First-principles data

Al3Sc [Pm-3m], Si migration by the vacancy mechanism, on Al's site, paired with a vacancy of Al; PBEsol on r2SCAN geometries (remark: not checked against measurements; activation energies built on it missed their lab check); activation energy for migration in three dimensions 1.08 eV; E_saddle,max (solute hops) − E_min (solute–vacancy pair) 1.06 eV
NiSi [Pnma], Pd migration by the interstitial mechanism, axes b < a < c; RPBE on r2SCAN geometries (remark: not checked against measurements); activation energy for migration in the [010] direction 2.34 eV; migration barrier within the (100) plane 2.40 eV; activation energy for migration in three dimensions 2.48 eV; formation energy of the highest transition state for Pd migration, referenced to bulk Pd 3.01 eV; true interstitial energy above the ground-state configuration on a host lattice site 1.49 eV; interstitial migration energy Em along a path that never takes a substitutional site 1.32 eV
ZrN [Fm-3m], Ru migration by the interstitial mechanism; r²SCAN (remark: not checked against measurements); activation energy for migration in three dimensions 0.15 eV; formation energy of the highest transition state for Ru migration, referenced to bulk Ru 8.65 eV
diffusion of the Si vacancy along the coincidence interface of Si-terminated CoSi2(111) with β-Si3N4(0001), commensurate 4:1 interface supercell, rotated 0°, Si3N4 strained -1.2%/-1.2%; r²SCAN (remark: this method missed its lab check; an idealized interface); migration barrier Em, [-101] direction 1.42 eV; migration barrier Em, [1-21] direction 1.42 eV; lowest-direction migration energy relative to bulk -0.49 eV; migration barrier in the easiest direction minus the bulk's, plus the segregation energy -0.96 eV